First-principles data

r²SCAN+rVV10 + harmonic transition-state theory on rescaled r²SCAN geometries and vibrations predicts that nitrogen diffusing interstitially in VSi₂ [P6₂22, No. 180] (in the fastest direction, within the (001) plane) (remark: not checked against measurements) has a log10 of the diffusivity in m²/s (100 °C) of -17.2, a log10 of the diffusivity in m²/s (400 °C) of -12.5, a log10 of the diffusivity in m²/s (800 °C) of -10.3, an activation energy of diffusion (Arrhenius slope at 400 °C) of 0.79 eV and a log10 of the diffusion prefactor D0 in m²/s (400 °C) of -6.6.